[DFT-r2SCAN] Ra2Ba2O(O2)3 (P4/nmm), (001) face (remark: about 0.6 eV less on a face of like energy): semilocal ionization energy = 3.61 eV, electron affinity at the semilocal level = 1.37 eV
[r2SCAN+rVV10] BiScO4 (Cmmm), (010) face: semilocal ionization energy = 7.77 eV, electron affinity at the semilocal level = 7.00 eV
[r2SCAN+rVV10] VO(AsO4) (P4/n), (001) face: semilocal ionization energy = 9.10 eV, electron affinity at the semilocal level = 6.79 eV
[r2SCAN+rVV10] Cs2MgS3 (P-1), (001) face (remark: about 0.8 eV less on a face of like energy): semilocal ionization energy = 3.79 eV, electron affinity at the semilocal level = 1.14 eV